DFT results

SiGe2N4 [P21/m], neutral Ge vacancy (site 2 of 2), 28-atom cell by GGA-PBEsol -> average displacement of first-nearest-neighbor atoms away from the defect site 0.050 Å, max. displacement of host atoms 0.182 Å
orthorhombic Ti2GeO6 [C222] by HSE03 -> calculated Eg 5.13 eV